Within ωB97X-D3(BJ), an intermediate of the gas-phase ligand exchange AlH(CH3)2 + Al(N(CH3)2)3 → Al(N(CH3)2)(CH3)2 + AlH(N(CH3)2)2 (singlet state, old and new bonds both present) is found to have a distance between the Al and H atoms whose bond is broken in the reaction of 1.76 Å, a Mayer bond index of the Al-H bond that the reaction cleaves of 0.45, a distance between the Al and N atoms whose bond is broken in the reaction of 1.96 Å, a Mayer bond index of the Al-N bond that the reaction cleaves of 0.65, a r_Al–N (bond formed during the reaction) of 1.95 Å and a Mayer bond order of the Al–N bond formed in the reaction of 0.62.
the pre-reaction complex of the gas-phase protolysis AlH(CH$_{3}$)$_{2}$ + CH$_{3}$CH$_{2}$OH → Al(CH$_{3}$CH$_{2}$O)(CH$_{3}$)$_{2}$ + H$_{2}$ (spin multiplicity 1) was studied in ωB97X-D3(BJ), where its distance between the Al and H atoms whose bond is broken in the reaction equals 1.61 Å, its Mayer bond index of the Al-H bond that the reaction cleaves equals 0.94, its distance between the H and O atoms whose bond is broken in the reaction equals 0.97 Å, its Mayer bond index of the H-O bond that the reaction cleaves equals 0.94, its r_Al–O (bond formed during the reaction) equals 2.00 Å and its Mayer bond order of the Al–O bond formed in the reaction equals 0.42.